Simulation summary

formula; symmetry; method; remark; mixing energy relative to LaCoO3 and LaCrO3 in the R-3c structure [meV per atom]
La2CrCoO6; R-3; mBEEF; doubtful: it includes the strain energy of another functional's geometry; 105.0